Simulation summary

| formula | case | method | remark | ν_res for phonon scattering [THz] |
|---|---|---|---|---|
| 3C-SiC | Nb_C center, defect charge +1, Nb relaxes away from the ideal site | r²SCAN + T-matrix | not checked against measurements; the defect's scattering is probably a little low; a weak resonance can come from the cell's size | 4.1 |